Relaxed structures from a DFT study of these cases:
- an O vacancy with added 2 H near the interface of amorphous SiO2 on amorphous InGaZnO4
- an O vacancy near the interface of amorphous SiO2 on amorphous InGaZnO4

They can include metastable forms and reference structures, such as a clean host or a free molecule. Learned potentials proposed many of the starting structures, and made any amorphous part.

A periodic cell (Ga20H2In20O149Si35Zn20, charge +4), relaxed in r2SCAN:
246
Lattice="11 0 0 0 11 0 0 0 26.3236" pbc="T T T"
Si 9.3 9.935 0.129
O 7.638 9.801 0.191
O 6.851 1.796 0.33
O 1.551 7.524 0.332
Zn 8.932 2.035 0.491
O 4.708 3.485 0.511
O 9.734 0.374 0.62
Zn 0.537 5.82 0.619
Ga 6.328 0.076 0.663
In 5.185 5.648 0.652
O 2.129 10.383 0.727
O 2.101 2.517 0.785
O 6.312 7.348 1.131
O 10.143 8.879 1.212
O 9.09 5.963 1.401
Ga 1.137 8.948 1.567
H 8.965 5.061 1.778
Zn 3.26 3.57 1.913
O 9.084 3.195 2.092
H 9.665 8.9 2.108
In 1.903 0.937 2.196
O 0.833 4.932 2.306
O 6.212 10.785 2.448
O 4.213 5.183 2.53
In 7.555 7.019 2.73
Ga 10.698 3.549 2.86
O 2.006 8.065 3.009
O 0.751 10.303 3.02
O 5.936 2.616 3.187
Zn 5.108 9.275 3.166
O 3.569 10.525 3.201
Zn 7.825 2.41 3.304
O 8.655 8.751 3.319
O 0.494 2.007 3.357
O 3.177 2.272 3.432
O 7.165 5.066 3.425
Zn 3.485 6.84 3.428
Ga 5.505 4.33 3.632
Zn 7.572 10.29 3.822
O 5.313 7.519 3.857
In 4.969 0.975 3.965
Ga 2.172 9.674 4.11
Zn 0.779 5.718 4.16
O 8.546 0.875 4.333
O 10.336 4.37 4.539
In 10.682 0.566 4.631
O 2.491 6.066 4.934
O 5.895 10.284 4.947
O 8.015 6.836 5.092
Ga 2.613 2.108 5.231
In 9.517 8.239 5.201
In 8.399 4.808 5.259
O 1.849 0.427 5.353
O 4.996 4.824 5.398
Zn 6.063 6.733 5.5
O 7.269 3.107 5.623
O 2.889 8.886 5.619
O 10.78 9.741 5.663
O 0.115 6.881 5.833
O 4.391 1.888 5.869
O 1.925 3.552 6.186
Zn 4.856 9.226 6.171
Ga 3.268 4.952 6.3
O 10.264 1.742 6.386
Zn 10.915 3.565 6.413
Ga 1.925 7.451 6.357
In 8.13 1.362 6.489
Ga 5.69 3.468 6.718
O 6.094 7.891 7.08
O 8.277 10.352 7.071
O 9.44 4.801 7.152
In 2.028 10.415 7.259
O 3.046 6.386 7.416
Ga 10.242 6.456 7.521
O 6.198 1.725 7.633
O 6.609 4.952 7.619
O 9.187 7.982 7.582
Zn 10.165 9.787 7.576
Ga 4.501 0.983 7.746
O 4.192 10.161 7.715
O 4.052 3.875 7.797
Ga 7.497 8.875 7.839
O 1.417 8.491 7.895
O 2.704 1.318 8.026
Ga 2.408 3.059 8.432
Zn 10.427 1.603 8.507
O 8.563 2.28 8.467
O 0.365 10.909 8.515
Ga 7.957 4.085 8.614
Zn 5.666 6.588 8.576
O 0.549 3.262 8.698
O 0.464 6.037 8.778
In 2.3 7.056 9.354
Ga 6.75 1.549 9.482
O 4.327 7.729 9.538
O 6.969 9.24 9.55
O 4.968 0.793 9.732
Ga 10.777 4.607 9.765
O 8.961 5.056 9.839
O 6.62 3.384 9.891
Zn 4.833 4.128 9.948
In 4.804 9.674 9.921
O 3.112 3.083 10.196
Zn 0.904 9.827 10.207
O 3.521 5.596 10.55
O 6.289 6.212 10.46
O 2.826 10.213 10.81
O 7.634 0.794 10.869
O 10.267 10.587 10.862
O 1.344 8.076 10.989
In 3.127 1.223 11.089
In 8.361 9.782 11.067
Ga 7.955 5.936 11.229
O 9.765 2.696 11.393
O 0.545 5.052 11.358
Ga 4.761 6.795 11.386
Zn 2.372 4.338 11.535
O 8.959 7.425 11.635
Ga 10.57 1.094 11.942
In 7.736 2.691 11.916
O 1.276 1.788 11.999
O 4.812 8.624 12.026
O 5.663 2.58 12.296
In 0.162 7.018 12.357
O 7.617 4.716 12.56
Zn 10.542 3.985 12.688
In 2.733 9.044 12.812
O 7.616 9.586 12.97
O 3.583 1.199 13.128
O 4.579 5.816 13.074
O 2.217 6.972 13.338
O 9.891 0.176 13.44
Si 5.109 1.632 13.538
O 2.458 4.276 13.458
Zn 8.531 7.95 13.6
O 10.421 8.517 13.648
Ga 5.778 9.283 13.589
O 5.927 0.231 13.654
O 10.225 5.651 13.665
O 1.354 10.302 13.691
In 5.987 4.333 13.936
Si 3.124 5.724 13.907
Zn 7.88 0.267 14.066
In 1.908 2.177 14.073
O 8.204 2.207 14.05
O 10.834 2.765 14.135
Si 10.835 10.007 14.134
O 6.608 7.761 14.349
O 4.082 9.266 14.523
O 5.132 2.646 14.763
Si 9.462 2.663 15.017
Si 9.77 5.591 15.229
O 8.652 6.782 15.419
O 9.108 4.153 15.545
O 3.438 5.737 15.481
O 6.4 5.364 15.583
Si 6.989 6.822 15.637
O 10.407 10.124 15.7
O 2.056 2.135 16.044
Si 4.043 9.754 16.106
O 9.729 1.644 16.232
O 0.052 5.825 16.154
O 5.419 10.59 16.255
O 7.916 10.854 16.355
O 2.752 10.636 16.457
Si 9.53 0.092 16.652
O 4.409 3.793 17.023
Si 3.602 5.17 17.012
O 6.606 7.547 17.014
O 4.156 8.529 17.133
Si 6.532 0.218 17.225
Si 2.461 1.085 17.178
O 6.32 1.812 17.338
O 2.101 4.988 17.605
Si 0.598 5.579 17.653
Si 4.992 2.587 17.904
Si 5.229 7.574 17.884
O 3.804 1.486 18.011
O 4.464 6.163 17.96
O 9.895 10.813 18.18
O 1.267 0.942 18.258
O 0.621 7.036 18.354
O 10.591 4.591 18.459
O 6.535 10.552 18.699
Si 10.901 0.74 19.075
O 10.053 2.106 19.283
O 5.455 3.176 19.348
O 5.739 8.116 19.329
Si 10.352 3.618 19.728
O 2.665 8.168 19.652
Si 1.239 7.402 19.788
Si 5.941 9.634 19.899
O 3.181 3.956 20.346
O 4.437 10.03 20.381
O 0.219 0.039 20.487
O 0.688 3.52 20.619
Si 4.766 3.892 20.602
O 1.478 6.035 20.617
O 0.243 8.389 20.596
O 9.169 4.187 20.712
O 5.237 5.431 20.843
Si 3.388 8.916 20.901
Si 1.848 4.527 21.025
O 6.851 9.743 21.232
Si 0.647 9.762 21.365
O 2.231 9.702 21.72
O 4.077 7.74 21.815
O 5.074 3.051 21.953
Si 5.021 6.456 22.067
Si 8.874 4.002 22.283
O 6.496 6.977 22.449
O 7.658 2.982 22.536
O 2.012 4.521 22.638
O 6.135 0.804 22.763
O 10.882 9.834 22.779
Si 6.806 10.334 22.756
Si 6.192 2.396 22.896
O 8.958 8.012 22.889
O 10.235 3.559 23.054
O 8.512 5.398 23.093
Si 7.87 6.889 23.232
O 8.361 10.556 23.222
O 4.396 5.583 23.335
Si 9.498 9.443 23.453
Si 2.928 5.069 23.813
O 6.07 9.374 23.817
O 5.817 2.791 24.44
O 2.23 6.404 24.468
Si 10.557 3.549 24.627
O 0.727 2.48 24.916
O 2.949 3.835 24.912
O 7.586 6.956 24.863
O 2.834 9.143 24.938
O 9.803 9.331 25.057
O 2.97 0.997 25.158
O 10.79 5.059 25.333
O 9.133 3.227 25.365
Si 2.701 7.593 25.447
Si 2.251 2.453 25.464
In 6.129 8.405 25.58
In 8.635 5.341 25.689
Si 3.203 10.497 25.784
O 4.223 7.2 25.937
Si 6.037 3.075 25.993
O 6.829 4.501 26.245
O 4.777 10.321 26.277

A periodic cell (Ga20H2In20O149Si35Zn20, charge +4), relaxed in r2SCAN:
246
Lattice="11 0 0 0 11 0 0 0 26.3236" pbc="T T T"
O 4.795 10.245 0.024
Si 9.405 10.042 0.115
O 6.834 1.77 0.332
O 7.738 9.766 0.317
O 1.564 7.45 0.372
O 4.75 3.562 0.524
Zn 0.525 5.745 0.616
Ga 6.352 0.053 0.738
O 9.797 0.467 0.663
Zn 8.892 2.104 0.65
O 2.059 10.337 0.719
O 2.142 2.488 0.752
In 5.359 5.687 0.847
O 10.111 8.865 1.103
O 9.223 6.009 1.155
O 6.381 7.506 1.176
Ga 1.031 8.909 1.56
H 8.934 5.238 1.7
In 8.302 7.829 1.707
Zn 3.304 3.558 1.888
In 1.8 0.946 2.189
O 8.936 3.322 2.183
O 0.705 4.98 2.369
O 4.17 5.23 2.548
O 6.213 10.785 2.515
Ga 10.588 3.597 2.932
O 1.857 8.068 3.026
H 9.408 9.624 3.009
O 0.621 10.311 3.039
Zn 5.01 9.349 3.094
O 3.432 10.587 3.116
O 5.891 2.682 3.151
O 0.381 2.024 3.304
O 3.106 2.33 3.429
O 8.728 9.057 3.43
Zn 7.771 2.462 3.495
Zn 3.298 6.8 3.457
Ga 5.425 4.36 3.72
O 6.909 5.406 3.749
In 4.861 1.035 3.9
O 4.858 7.776 4.091
Ga 2.089 9.683 4.083
Zn 0.619 5.76 4.245
O 8.582 0.888 4.347
Zn 7.378 10.387 4.289
O 10.23 4.38 4.62
In 10.711 0.618 4.713
Zn 6.372 7.021 4.9
O 2.351 6.055 4.986
O 5.612 10.356 4.976
O 1.851 0.511 5.303
Ga 2.615 2.181 5.255
O 8.236 6.987 5.289
O 4.756 4.56 5.419
In 8.281 4.91 5.356
In 9.516 8.492 5.463
O 7.282 3.056 5.571
O 2.703 8.928 5.645
O 4.375 1.865 5.879
O 0.039 6.931 5.946
O 10.93 9.839 5.872
Zn 4.713 9.015 6.091
O 1.866 3.55 6.251
Ga 3.194 4.953 6.348
Ga 1.844 7.44 6.388
In 8.148 1.314 6.515
O 10.258 1.743 6.452
Zn 10.864 3.576 6.453
O 8.096 10.092 6.462
Ga 5.63 3.39 6.673
O 6.09 7.797 6.939
O 9.385 4.762 7.212
In 1.99 10.443 7.192
O 3.003 6.409 7.435
O 6.211 1.629 7.605
O 6.605 4.833 7.563
Ga 10.159 6.411 7.579
Ga 4.503 0.888 7.673
Ga 7.432 8.852 7.684
O 4.155 10.077 7.67
O 9.195 8.009 7.846
O 4.017 3.862 7.871
O 2.72 1.288 7.996
O 1.38 8.492 7.974
Zn 10.54 9.372 7.974
Zn 5.651 6.539 8.423
Zn 10.427 1.551 8.544
O 8.545 2.181 8.487
Ga 2.392 3.005 8.464
Ga 7.928 4.005 8.617
O 0.424 10.909 8.6
O 0.535 3.216 8.739
O 0.427 6.012 8.807
In 2.286 7.017 9.386
O 6.975 9.402 9.369
Ga 6.706 1.479 9.486
O 4.34 7.679 9.501
O 4.937 0.746 9.704
Ga 10.767 4.563 9.787
O 8.942 4.971 9.85
In 4.782 9.632 9.842
O 6.591 3.321 9.882
Zn 4.801 4.104 9.853
O 3.097 3.038 10.23
Zn 0.973 9.873 10.342
O 6.297 6.187 10.367
O 3.504 5.57 10.544
O 7.62 0.761 10.878
O 2.871 10.182 10.865
O 10.256 10.538 10.885
O 1.357 8.057 11.018
In 8.335 9.739 10.991
In 3.184 1.195 11.13
Ga 7.938 5.908 11.187
Ga 4.785 6.757 11.329
O 9.763 2.656 11.398
O 0.544 5.022 11.375
Zn 2.376 4.309 11.54
O 8.943 7.4 11.591
In 7.72 2.671 11.887
Ga 10.561 1.057 11.957
O 1.284 1.703 12.011
O 4.836 8.571 12.004
O 5.655 2.524 12.298
In 0.168 6.986 12.366
O 7.594 4.696 12.53
Zn 10.518 3.96 12.685
In 2.764 8.986 12.825
O 7.611 9.556 12.901
O 4.591 5.787 13.049
O 3.597 1.165 13.177
O 2.22 6.932 13.352
O 9.907 0.139 13.465
O 2.477 4.241 13.459
Si 5.13 1.598 13.564
Zn 8.522 7.922 13.555
Ga 5.793 9.25 13.558
O 5.945 0.193 13.673
O 10.192 5.627 13.653
O 10.401 8.471 13.655
O 1.36 10.223 13.697
In 5.993 4.315 13.926
Si 3.146 5.69 13.895
Zn 7.902 0.237 13.999
O 8.215 2.181 14.027
In 1.905 2.155 14.064
O 10.839 2.747 14.13
Si 10.841 9.954 14.147
O 6.644 7.75 14.342
O 4.108 9.236 14.521
O 5.187 2.621 14.781
Si 9.462 2.634 15.005
Si 9.766 5.562 15.226
O 8.666 6.757 15.447
O 9.106 4.122 15.542
O 3.47 5.707 15.469
O 6.404 5.356 15.572
Si 7.008 6.807 15.634
O 10.42 10.08 15.716
O 2.104 2.146 16.029
O 0.072 5.782 16.125
Si 4.055 9.745 16.097
O 9.74 1.614 16.217
O 5.42 10.592 16.259
O 2.763 10.631 16.443
O 7.927 10.827 16.358
Si 9.538 0.065 16.647
O 4.439 3.779 17.035
Si 3.624 5.15 17.002
O 6.61 7.54 17.004
O 4.162 8.526 17.135
Si 6.548 0.206 17.217
Si 2.483 1.085 17.159
O 6.343 1.8 17.355
O 2.121 4.968 17.591
Si 0.621 5.563 17.625
Si 5.011 2.568 17.913
Si 5.236 7.563 17.873
O 3.819 1.472 18.013
O 4.473 6.152 17.953
O 1.269 0.967 18.219
O 9.904 10.82 18.183
O 0.647 7.028 18.312
O 10.613 4.596 18.456
O 6.549 10.537 18.691
Si 10.915 0.761 19.051
O 10.059 2.121 19.286
O 5.748 8.1 19.323
O 5.458 3.152 19.368
O 2.686 8.125 19.641
Si 10.378 3.63 19.727
Si 1.237 7.401 19.753
Si 5.938 9.624 19.876
O 3.202 4.042 20.335
O 4.432 10.016 20.35
O 0.274 0.075 20.46
O 0.246 8.424 20.521
O 0.715 3.518 20.617
Si 4.78 3.909 20.601
O 1.419 6.049 20.623
O 9.207 4.226 20.721
O 5.315 5.429 20.846
Si 3.405 8.889 20.88
Si 1.851 4.555 21.025
O 6.828 9.744 21.222
Si 0.675 9.777 21.311
O 2.249 9.673 21.698
O 4.109 7.729 21.807
O 5.04 3.078 21.973
Si 5.053 6.446 22.066
Si 8.895 4.019 22.281
O 7.631 3.062 22.52
O 6.514 6.985 22.494
O 2.023 4.542 22.635
O 6.134 0.851 22.743
O 10.905 9.855 22.719
Si 6.82 10.389 22.717
Si 6.182 2.441 22.9
O 8.963 8.068 22.918
O 10.225 3.509 23.055
O 8.565 5.43 23.143
O 8.387 10.641 23.101
O 4.426 5.566 23.324
Si 7.89 6.94 23.272
Si 9.51 9.534 23.391
Si 2.978 5.004 23.818
O 6.14 9.443 23.832
O 5.859 2.836 24.455
Si 10.602 3.42 24.618
O 2.3 6.302 24.559
O 3.014 3.712 24.84
O 0.781 2.356 24.857
O 7.611 6.983 24.909
O 2.908 9.044 25
O 9.814 9.536 24.986
O 3.028 0.908 25.179
O 10.849 4.928 25.31
Si 2.297 2.369 25.437
O 9.178 3.095 25.363
In 8.673 5.21 25.487
Si 2.745 7.499 25.534
In 6.017 8.41 25.531
Si 3.203 10.421 25.843
Si 6.059 3.09 26.019
O 4.281 7.13 26.033
O 6.914 4.489 26.3

A periodic cell (Ga20H2In20O149Si35Zn20, charge +4), relaxed in r2SCAN:
246
Lattice="11 0 0 0 11 0 0 0 26.3236" pbc="T T T"
Si 9.317 9.957 0.145
O 4.772 10.31 0.087
O 7.639 9.834 0.198
O 6.83 1.808 0.384
O 1.783 7.277 0.443
O 9.733 0.414 0.612
Zn 8.886 2.064 0.564
Ga 6.336 0.099 0.733
O 4.75 3.545 0.689
Zn 0.242 5.86 0.655
O 2.089 2.662 0.784
O 2.071 10.535 0.768
In 5.271 5.634 0.939
O 9.349 6.082 1.072
O 10.149 8.951 1.213
O 6.39 7.48 1.33
H 2.125 7.495 1.355
Ga 0.873 9.364 1.647
Zn 2.431 4.116 2.006
O 8.922 3.169 2.193
In 2.036 1.186 2.252
O 0.68 4.943 2.405
O 3.792 5.391 2.459
In 7.963 6.504 2.459
H 9.312 8.825 2.495
O 6.24 10.543 2.496
Zn 5.62 8.733 2.591
O 2.034 8.306 2.774
Ga 10.497 3.55 2.954
O 6.352 5.23 3.015
O 0.756 10.527 3.099
O 5.836 2.395 3.155
O 8.657 8.574 3.244
O 3.473 10.948 3.23
O 0.559 2.147 3.416
Ga 4.877 3.947 3.397
Zn 7.713 2.429 3.455
O 3.157 2.916 3.547
Zn 3.316 6.988 3.51
Zn 7.682 10.218 3.835
Ga 2.242 9.833 4.044
In 5.161 0.725 4.112
O 4.971 7.881 4.177
O 8.617 0.809 4.287
Zn 0.684 5.534 4.387
In 10.711 0.618 4.663
O 10.201 4.293 4.667
Zn 5.979 6.331 4.743
O 8.036 6.516 4.717
O 2.416 6.067 4.97
Ga 2.66 2.194 5.22
In 9.439 8.043 5.222
O 4.899 4.656 5.275
O 6.304 10.406 5.256
O 1.826 0.543 5.402
O 7.282 2.933 5.432
O 2.74 8.948 5.55
O 10.545 9.698 5.575
In 8.329 4.693 5.678
O 4.41 1.837 5.85
O 0.091 6.825 5.872
Zn 5.022 9.04 5.988
O 1.965 3.558 6.343
Ga 3.328 4.981 6.348
Ga 1.92 7.462 6.334
In 8.085 1.177 6.442
O 10.21 1.691 6.432
Ga 5.678 3.329 6.592
Zn 10.954 3.46 6.557
O 6.256 7.812 7.015
In 2.116 10.388 7.237
O 9.601 4.744 7.315
O 6.84 4.705 7.358
O 3.127 6.463 7.399
O 9.164 7.883 7.481
Zn 10.259 9.711 7.533
O 4.265 10.055 7.547
O 8.378 10.405 7.482
O 6.232 1.674 7.585
Ga 10.324 6.443 7.611
Ga 4.576 0.858 7.727
O 4.142 3.881 7.796
O 1.349 8.45 7.857
Ga 7.51 8.857 7.888
O 2.806 1.257 8.088
Ga 2.44 3.01 8.391
Zn 10.392 1.479 8.549
O 8.558 2.199 8.499
Zn 5.628 6.838 8.548
O 0.453 10.859 8.487
Ga 7.973 3.99 8.673
O 0.559 3.153 8.75
O 0.527 5.959 8.844
Ga 6.824 1.506 9.44
In 2.282 7.065 9.358
O 4.264 7.788 9.578
O 6.963 9.104 9.631
O 5.037 0.73 9.69
Zn 4.835 4.168 9.84
Ga 10.77 4.505 9.802
O 6.606 3.349 9.868
O 8.956 5.036 9.854
In 4.852 9.675 10.015
O 3.137 3.092 10.167
Zn 0.919 9.859 10.21
O 6.233 6.163 10.352
O 3.492 5.61 10.528
O 2.848 10.223 10.837
O 10.261 10.654 10.795
O 7.623 0.78 10.902
O 1.321 8.103 10.985
In 3.131 1.24 11.057
In 8.38 9.783 11.076
Ga 7.913 5.942 11.184
O 9.753 2.736 11.381
O 0.539 5.037 11.377
Ga 4.739 6.773 11.374
Zn 2.375 4.329 11.514
O 8.928 7.418 11.616
Ga 10.565 1.128 11.92
In 7.713 2.7 11.906
O 1.276 1.808 11.976
O 4.825 8.6 12.041
O 5.654 2.576 12.303
In 0.155 7.011 12.342
O 7.561 4.737 12.526
Zn 10.536 4.002 12.711
In 2.728 9.052 12.82
O 7.618 9.581 12.979
O 3.574 1.191 13.104
O 4.567 5.811 13.062
O 2.209 6.974 13.332
O 9.883 0.181 13.397
O 2.45 4.275 13.443
Si 5.095 1.624 13.535
Zn 8.521 7.93 13.593
O 10.407 8.526 13.61
Ga 5.781 9.275 13.601
O 5.916 0.224 13.65
O 10.207 5.669 13.673
O 1.342 10.312 13.684
In 5.962 4.324 13.934
Si 3.112 5.72 13.899
Zn 7.872 0.273 14.042
O 8.195 2.212 14.039
In 1.907 2.174 14.054
O 10.825 2.755 14.126
Si 10.818 10.015 14.107
O 6.6 7.748 14.348
O 4.077 9.265 14.524
O 5.103 2.637 14.764
Si 9.451 2.662 15.01
Si 9.759 5.595 15.24
O 8.643 6.786 15.434
O 9.099 4.152 15.536
O 3.433 5.724 15.473
O 6.397 5.354 15.579
Si 6.979 6.815 15.641
O 10.376 10.128 15.67
O 2.062 2.153 16.024
Si 4.033 9.766 16.104
O 9.718 1.646 16.225
O 0.039 5.814 16.169
O 5.407 10.604 16.25
O 2.739 10.648 16.438
O 7.903 10.86 16.357
Si 9.517 0.093 16.643
O 4.415 3.805 17.048
Si 3.593 5.173 17.014
O 6.588 7.546 17.012
O 4.146 8.549 17.139
Si 6.521 0.229 17.223
Si 2.455 1.098 17.159
O 6.314 1.824 17.339
O 2.093 4.984 17.606
Si 0.587 5.568 17.668
Si 4.985 2.586 17.919
Si 5.215 7.587 17.887
O 3.796 1.486 18
O 4.443 6.181 17.956
O 1.256 0.964 18.23
O 9.898 10.814 18.167
O 0.604 7.026 18.368
O 10.59 4.579 18.484
O 6.518 10.567 18.697
Si 10.905 0.738 19.064
O 10.056 2.098 19.304
O 5.73 8.134 19.329
O 5.437 3.134 19.382
O 2.646 8.164 19.653
Si 10.351 3.61 19.757
Si 1.223 7.396 19.8
Si 5.912 9.658 19.897
O 3.178 3.958 20.377
O 4.399 10.044 20.357
O 0.252 0.026 20.461
Si 4.764 3.882 20.628
O 1.47 6.033 20.633
O 0.228 8.381 20.61
O 0.683 3.525 20.654
O 9.155 4.167 20.736
O 5.257 5.423 20.81
Si 3.38 8.912 20.896
Si 1.847 4.531 21.057
O 6.799 9.791 21.242
Si 0.644 9.758 21.367
O 2.225 9.674 21.741
O 4.109 7.745 21.788
O 5.062 3.078 22.005
Si 5.059 6.461 22.027
Si 8.876 3.985 22.31
O 6.542 6.978 22.39
O 7.631 3.017 22.604
O 2.029 4.548 22.669
O 6.107 0.839 22.832
O 10.864 9.871 22.768
Si 6.773 10.367 22.772
O 8.965 8.029 22.891
Si 6.165 2.432 22.979
O 10.232 3.504 23.053
O 8.553 5.403 23.127
Si 7.884 6.899 23.226
O 8.336 10.574 23.204
O 4.453 5.59 23.298
Si 9.482 9.474 23.446
Si 2.996 5.088 23.811
O 6.042 9.392 23.827
O 2.354 6.464 24.449
O 5.799 2.832 24.525
Si 10.633 3.507 24.613
O 0.838 2.46 24.845
O 3.046 3.87 24.919
O 7.572 6.949 24.851
O 9.775 9.373 25.044
O 2.855 9.136 25.097
O 3.071 1.044 25.255
O 10.891 5.021 25.252
O 9.231 3.174 25.396
Si 2.326 2.508 25.477
Si 2.89 7.554 25.481
In 8.668 5.264 25.581
In 6.214 8.409 25.576
Si 3.217 10.536 25.889
O 4.394 7.194 26.002
Si 6.015 3.128 26.091
O 6.87 4.535 26.291

A periodic cell (Ga20H2In20O149Si35Zn20, charge +4), relaxed in r2SCAN:
246
Lattice="11 0 0 0 11 0 0 0 26.3236" pbc="T T T"
Si 9.345 9.942 0.125
O 7.683 9.814 0.219
O 6.872 1.787 0.311
O 1.665 7.553 0.328
O 4.729 3.467 0.438
Zn 8.942 2.012 0.479
Zn 0.754 5.832 0.473
O 9.815 0.386 0.564
In 5.191 5.654 0.638
Ga 6.346 0.074 0.676
O 2.129 10.415 0.725
O 2.101 2.582 0.8
O 6.286 7.366 1.155
O 10.2 8.914 1.22
O 9.047 6.264 1.404
Ga 1.165 8.966 1.566
Zn 3.486 3.396 1.915
H 9.775 5.82 1.877
O 9.002 3.113 2.087
H 9.705 8.896 2.102
In 1.8 0.983 2.167
O 0.471 5.118 2.258
O 4.205 5.169 2.503
O 6.22 10.8 2.464
In 7.515 7.035 2.774
Ga 10.565 3.577 2.859
O 1.99 8.08 3.014
O 0.747 10.337 3.032
O 5.847 2.635 3.175
Zn 5.109 9.265 3.159
O 3.581 10.495 3.202
Zn 7.743 2.403 3.31
O 8.65 8.765 3.332
O 0.443 2.069 3.358
O 3.135 2.211 3.431
Zn 3.46 6.832 3.425
O 7.147 5.073 3.459
Ga 5.489 4.363 3.66
Zn 7.566 10.292 3.843
O 5.29 7.507 3.864
In 4.944 0.954 3.979
Ga 2.171 9.7 4.111
Zn 0.709 5.75 4.152
O 8.516 0.887 4.355
In 10.659 0.592 4.635
O 10.285 4.379 4.56
O 2.437 6.055 4.908
O 5.885 10.277 4.963
O 7.985 6.857 5.118
Ga 2.594 2.108 5.243
In 9.489 8.263 5.217
In 8.354 4.821 5.29
O 1.828 0.432 5.358
O 4.957 4.842 5.413
Zn 6.033 6.745 5.524
O 7.222 3.108 5.618
O 2.863 8.89 5.623
O 10.75 9.768 5.679
O 0.081 6.897 5.84
O 4.372 1.897 5.872
O 1.896 3.554 6.179
Zn 4.827 9.229 6.18
Ga 3.223 4.958 6.292
O 10.242 1.753 6.397
Zn 10.889 3.576 6.409
Ga 1.887 7.465 6.354
In 8.104 1.373 6.495
Ga 5.652 3.469 6.726
O 6.068 7.9 7.099
O 8.25 10.367 7.098
O 9.415 4.81 7.169
In 1.999 10.421 7.265
O 3.005 6.394 7.4
Ga 10.214 6.468 7.533
O 6.171 1.732 7.643
O 6.589 4.953 7.62
O 9.164 7.996 7.6
Zn 10.137 9.807 7.591
O 4.165 10.162 7.724
Ga 4.481 0.982 7.762
O 4.019 3.888 7.801
O 1.391 8.499 7.903
Ga 7.473 8.884 7.853
O 2.684 1.325 8.024
Ga 2.39 3.062 8.445
Zn 10.407 1.615 8.513
O 8.54 2.286 8.472
O 0.346 10.921 8.531
Ga 7.936 4.09 8.625
Zn 5.66 6.588 8.588
O 0.533 3.27 8.705
O 0.441 6.047 8.783
In 2.284 7.058 9.352
Ga 6.732 1.553 9.49
O 4.31 7.725 9.54
O 6.947 9.237 9.566
O 4.95 0.791 9.742
Ga 10.762 4.614 9.769
O 6.601 3.388 9.898
O 8.945 5.053 9.852
In 4.787 9.67 9.929
Zn 4.816 4.128 9.958
O 3.099 3.079 10.207
Zn 0.892 9.823 10.214
O 6.28 6.215 10.468
O 3.507 5.594 10.552
O 2.815 10.209 10.82
O 7.623 0.793 10.87
O 10.257 10.577 10.88
O 1.336 8.072 10.992
In 3.118 1.219 11.103
In 8.348 9.781 11.073
Ga 7.944 5.936 11.241
O 9.756 2.686 11.403
O 0.536 5.049 11.361
Ga 4.749 6.793 11.39
Zn 2.361 4.337 11.544
O 8.951 7.424 11.642
In 7.729 2.684 11.927
Ga 10.564 1.086 11.955
O 1.269 1.784 12.011
O 4.806 8.621 12.031
O 5.657 2.571 12.301
In 0.157 7.015 12.36
O 7.606 4.71 12.568
Zn 10.538 3.977 12.69
In 2.732 9.041 12.823
O 7.614 9.587 12.98
O 3.579 1.193 13.139
O 4.574 5.811 13.074
O 2.215 6.97 13.344
O 9.89 0.173 13.457
Si 5.106 1.626 13.545
O 2.453 4.275 13.467
Zn 8.532 7.95 13.605
Ga 5.779 9.277 13.594
O 5.925 0.227 13.667
O 10.215 5.645 13.661
O 10.421 8.512 13.655
O 1.354 10.299 13.7
In 5.98 4.332 13.944
Si 3.123 5.723 13.911
Zn 7.878 0.265 14.085
In 1.905 2.175 14.085
O 8.203 2.204 14.063
O 10.834 2.764 14.143
Si 10.836 10.002 14.144
O 6.611 7.751 14.348
O 4.088 9.26 14.532
O 5.131 2.642 14.769
Si 9.464 2.659 15.028
Si 9.775 5.587 15.23
O 8.658 6.779 15.426
O 3.451 5.741 15.482
O 9.115 4.15 15.556
O 6.407 5.359 15.591
Si 6.996 6.817 15.64
O 10.414 10.115 15.712
O 2.06 2.134 16.055
O 0.07 5.825 16.137
Si 4.054 9.749 16.115
O 9.737 1.638 16.241
O 5.432 10.58 16.27
O 7.926 10.849 16.368
O 2.768 10.637 16.462
Si 9.541 0.086 16.664
O 4.418 3.791 17.018
Si 3.618 5.171 17.012
O 6.614 7.55 17.013
O 4.162 8.523 17.142
Si 6.543 0.213 17.239
Si 2.475 1.083 17.185
O 6.329 1.809 17.344
O 2.117 4.993 17.603
Si 0.613 5.582 17.638
Si 5.004 2.591 17.905
Si 5.242 7.571 17.889
O 3.816 1.491 18.019
O 4.484 6.157 17.965
O 9.909 10.805 18.191
O 1.286 0.924 18.267
O 0.631 7.04 18.338
O 10.611 4.587 18.436
O 6.551 10.553 18.716
Si 10.917 0.734 19.081
O 10.074 2.103 19.269
O 5.469 3.196 19.341
O 5.756 8.112 19.332
Si 10.388 3.614 19.707
O 2.675 8.153 19.651
Si 1.237 7.409 19.776
Si 5.953 9.628 19.909
O 3.225 4.04 20.365
O 4.446 10.022 20.378
O 0.233 0.052 20.503
O 0.737 3.509 20.58
Si 4.809 3.921 20.605
O 1.444 6.046 20.62
O 0.244 8.408 20.569
O 9.216 4.188 20.692
O 5.333 5.441 20.864
Si 3.401 8.904 20.898
Si 1.858 4.548 21.022
O 6.855 9.721 21.249
Si 0.659 9.763 21.363
O 2.243 9.686 21.718
O 4.099 7.731 21.809
O 5.098 3.048 21.939
Si 5.054 6.458 22.084
Si 8.9 3.993 22.256
O 7.695 2.954 22.478
O 1.987 4.535 22.639
O 6.494 6.996 22.555
O 6.158 0.801 22.749
O 10.902 9.815 22.783
Si 6.828 10.331 22.767
Si 6.229 2.393 22.866
O 8.973 7.995 22.901
O 10.248 3.541 23.048
O 8.523 5.381 23.041
O 8.388 10.545 23.219
O 4.387 5.568 23.315
Si 7.907 6.854 23.268
Si 9.517 9.424 23.455
Si 2.916 5.091 23.8
O 6.093 9.408 23.86
O 5.885 2.814 24.409
O 2.24 6.447 24.451
Si 10.558 3.553 24.621
O 0.728 2.485 24.927
O 2.922 3.885 24.927
O 7.664 6.915 24.906
O 2.876 9.193 24.926
O 9.821 9.307 25.058
O 2.991 1.042 25.185
O 10.815 5.059 25.329
O 9.143 3.253 25.383
Si 2.774 7.637 25.405
Si 2.25 2.489 25.479
In 6.212 8.387 25.585
Si 3.227 10.537 25.799
In 8.685 5.337 25.859
O 4.291 7.201 25.851
Si 6.088 3.074 25.964
O 6.843 4.508 26.27
O 4.786 10.35 26.305
